Calculated properties

C12H14N2O3S in P-1
functional: r²SCAN+rVV10
electron mass (at 20° from the normal to the bc plane): 2.4 m_e
electron mass (at 18° from b): 3.9 m_e

tetragonal Cd₃CuRb₄F₁₂ in I4/mmm
functional: r²SCAN
electron mass (along c): 16 m_e

Na5TlBr6 in C2/m
functional: r²SCAN+rVV10
electron mass (along b): 0.51 m_e
electron mass (at 3° from a): 0.53 m_e
electron mass (at 3° from the normal to the ab plane): 3.6 m_e

monoclinic MnAcGeO₅ in C2/c
functional: r²SCAN+U
electron mass (at 2° from c): 0.82 m_e
electron mass (along b): 2.8 m_e
electron mass (at 2° from the normal to the bc plane): 3.7 m_e

orthorhombic AlMnCs₂S₄ in Fddd
functional: r²SCAN+rVV10
electron mass (along b): 2.3 m_e
electron mass (along a): 3.6 m_e

monoclinic Ti₂LiCl₆ in C2/m
functional: r²SCAN+U+rVV10
electron mass (at 5° from the normal to the bc plane): 6.3 m_e
electron mass (along b): 29 m_e

monoclinic Mg₂Sr₂P₃ in C2/m
functional: r²SCAN
electron mass (along b): 0.36 m_e
electron mass (at 12° from the normal to the bc plane): 0.63 m_e
electron mass (at 12° from c): 4.1 m_e

monoclinic TmSmK₂Te₄ in P2/m
functional: r²SCAN+rVV10
electron mass (along b): 0.41 m_e
electron mass (along a): 0.47 m_e
electron mass (normal to the ab plane): 0.80 m_e